Compound & System & Functional & Emission angle θ with respect to the surface normal as the HfF₃ comes clear [degrees] & Lateral center-of-mass kinetic energy of HfF₃ upon detachment from the surface [eV] & Internal kinetic energy of HfF₃ at the moment of escape [eV] & Slab KE as the HfF₃ fragment clears the surface [eV] & max atomic displacement (slab atoms, at the time of HfF₃ escape) [Å] \\
\hline
fluorinated monoclinic HfO2(-111), with 18.3 F per nm², then modified (O replaced by 2 F: 2.3 per nm²) & recoil ejection of HfF from the surface, simulated at 0 K in a 1.31 nm² cell, one trajectory: HfF (4 Hf-F and 1 Hf-O bonds to the surface, Hf 2.01 Å below the highest atom) kicked as a whole along the outward normal with 11.92 eV & r²SCAN molecular dynamics & 17 & 0.11 & 0.24 & 1.32 & 1.21 \\